First-principles data

[r2SCAN+rVV10] tetragonal CsK2AsS4 (I-42m): conduction-band effective mass = 0.96 m_0
[r2SCAN+rVV10] monoclinic Sn4SI6 (C2/m): conduction-band effective mass = 0.43 m_0
[r2SCAN+rVV10] rhombohedral Rb3TaTeSe3 (R3m): conduction-band effective mass = 1.30 m_0
[r2SCAN meta-GGA] triclinic Tm4(Te4O10)(SO4)4 (P-1): conduction-band effective mass = 1.30 m_0
[r2SCAN meta-GGA] Ho4O4(BO3)Cl (P21/c): conduction-band effective mass = 4.90 m_0
[r2SCAN+rVV10] monoclinic Ba2As2Te5 (P2_1): conduction-band effective mass = 0.53 m_0
[r2SCAN+rVV10] tetragonal HgBeTe2 (I-42d): conduction-band effective mass = 0.33 m_0
[r2SCAN+U] monoclinic NiAu2GeO4 (P2/m): conduction-band effective mass = 0.51 m_0
[r2SCAN+rVV10] triclinic C30H30Gd2N2O16 (P-1): conduction-band effective mass = 30.00 m_0
[r2SCAN meta-GGA] cubic Na2MoO3(SeO3) (P2_13): conduction-band effective mass = 11.00 m_0
[r2SCAN meta-GGA] AgCrHfSe4 (Imma): conduction-band effective mass = 0.75 m_0
[r2SCAN+rVV10] monoclinic RbAuBr2Cl2 (C2/c): conduction-band effective mass = 5.70 m_0
[r2SCAN meta-GGA] tetragonal CaY2F8 (P4/mmm): conduction-band effective mass = 2.40 m_0
[r2SCAN+rVV10] USn2Cl8 (C2/m): conduction-band effective mass = 5.30 m_0
[r2SCAN+rVV10] Li4IBrCl2 (Pmn21): conduction-band effective mass = 0.45 m_0
[r2SCAN+rVV10] triclinic C7H5NO5 (P-1): conduction-band effective mass = 6.80 m_0
[r2SCAN+rVV10] monoclinic C8H6MoO3 (P2_1/c): conduction-band effective mass = 18.00 m_0
[r2SCAN+rVV10] Rb4VTe4 (P42/nmc): conduction-band effective mass = 5.20 m_0
[r2SCAN meta-GGA] PbGaNpO5 (C2/c): conduction-band effective mass = 4.00 m_0
[r2SCAN+rVV10] triclinic C12H28Cs2MgN12O22 (P-1): conduction-band effective mass = 3.60 m_0
[r2SCAN meta-GGA] B2O3-I: conduction-band effective mass = 2.20 m_0
[r2SCAN meta-GGA] BaLu2CuO5 (Pnma): conduction-band effective mass = 12.00 m_0
[r2SCAN+rVV10] trigonal RbMgRuBr6 (P312): conduction-band effective mass = 4.30 m_0
[r2SCAN+U] InTiF4 (C2/c): conduction-band effective mass = 15.00 m_0